Crystal; System; Theory; Distance from the Y atom to its nearest neighbour, S (charge -3) [Å]; Displacement of the Y atom from the lattice site (charge -3) [Å]
2H-tungsten disulphide; Y on the W site; HSE; 2.56; 0.01